Calculations on ordered Sn₀.₃₁₂₅Ge₀.₀₆₂₅Si₀.₆₂₅ [P2] (+2% biaxial strain in the (100) plane) with LDA yield a cell volume per atom of 24.6 Å^3/atom.